the reaction Si2H6* + I* → SiH3SiH2* + HI* on Mo(321) precovered with 5.4 I per nm² (1.11 nm² cell) was studied in r2SCAN+rVV10//rev-vdW-DF2 (remark: not checked against measurements; the layer rearranges into a higher form than its reference, and a lower one may exist; an adsorbed state may be short-lived; it may split as it lands; an adsorbate has partly split), where its reaction energy (each species adsorbed separately) equals 0.38 eV.

Within r2SCAN+rVV10//rev-vdW-DF2, the reaction HCHO* → CH2* + O* on Ru(0001) precovered with 2.5 acac per nm² (1.59 nm² cell, acac: acetylacetonate) (remark: the same calculation in rev-vdW-DF2 missed its lab check on clean surfaces' barriers; the barrier may be too high, as the path starts above the reactants' lowest state; the clean surface's cell may differ in width) is found to have an energy of the transition state less that on the clean surface, both relative to the gas of 0.18 eV.

Te-site Fe in free-standing 2H-MoTe$_2$ single layer was studied in r2SCAN+rVV10 (remark: such values missed their lab check), where its transition level above valence band (+1/0) equals 0.27 eV, its transition level below conduction band (+1/0) equals 0.90 eV, its transition level relative to the vacuum level (+1/0) equals -4.80 eV, its transition level above valence band (0/-1) equals 0.94 eV, its transition level below conduction band (0/-1) equals 0.24 eV and its transition level relative to the vacuum level (0/-1) equals -4.14 eV.

A Zn atom (bonded to 4 O at 1.93 to 2.09 Å) (the higher in coupling of 2 such) in amorphous oxide with a metal composition of In:Ga:Zn = 1:1:4 (defect-free, quenched sample 6) was studied in LAK on r2SCAN geometries (remark: such values missed their lab check; a learned potential made the glass), where its quadrupole coupling C_Q of ⁶⁷Zn equals 16.5 MHz.

A ruthenium substitutional on zirconium (RuZr) in monoclinic zirconium dioxide (P2$_1$/c) (charge 0, spin 1, about C1 symmetry, nucleus: O with 1 Ru at 1.98 Å and 2 Zr at 2.07 to 2.09 Å, 1.98 Å from the atom with the most spin) was studied in DFT-HSE06, where its isotropic ¹⁷O hyperfine coupling a equals -0.58 MHz, its axial ¹⁷O hyperfine coupling b (A∥ = a + 2b) equals -3.04 MHz, its quadrupole coupling eQVzz/h of ¹⁷O equals -4.73 MHz, its field-gradient asymmetry η equals 0.65, its net spin on the atom (in its Voronoi cell) equals 0.009 electrons and its net p spin on the atom (in its PAW sphere) equals 0.001 electrons.

Within rev-vdW-DF2, CH$_3$O coadsorbed with acac on Rh(211) (acac preadsorbed at 1.7 nm⁻²) (1.78 nm² cell, acac: acetylacetonate) is found to have a shortest bond from adsorbate O to surface Rh of 2.06 Å, a C-H bond length within the adsorbate of 1.10 Å and a C-O bond length within the adsorbate of 1.43 Å.

A C atom (in C12H21O2Ti; bonded to 3 H and C; one of 5 alike) of the adsorbed product of the step O-H* + Ti(C5Me5)(OMe)3 → O-Ti(C5Me5)(OMe)2* + MeOH on anatase TiO$_2$(001) hydroxylated to 4.7 terminal OH groups/nm² (coverage 0.78 per nm²) was studied in r2SCAN on r2SCAN+rVV10 geometries (remark: the real surface's full reconstruction is left out; the product may have lower forms), where its Bader charge of C (ground state) equals 0.08 e, its Bader charge of C (with the core hole, counting its charge) equals -1.08 e, its adsorbate's gain of Bader electrons with the core hole (which overstates the charge transfer) equals 0.11 and its range of the initial-state C 1s shifts over the like atoms (highest less lowest) equals 0.68 eV.

Within r2SCAN ΔSCF on r2SCAN+rVV10 geometries, a surface O atom (bonded to H and 3 La, and to Mo of the adsorbate; donating an H bond to Cl; 0.1 Å below the adsorbate-free surface's top heavy atom) beside intact adsorbed MoO2Cl2 on La$_2$O$_3$(0001) (hexagonal, hydroxylated, 10.0 OH/nm²) (coverage 0.83 per nm²) (remark: its lab check passed, but had no case like this; one of several forms of this termination; the surface is metastable, as it has a lower form; partly dissociated, with a bond stretched by over 18%; the substrate's O line converged slowly; a bond of the surface opens; a little less sure, as it converged slowly) is found to have a core-level O 1s binding-energy shift (relative to the substrate's own line) of 2.46 eV and a final-state (screening) part of the O 1s shift (relative to the substrate's own line) of 1.16 eV.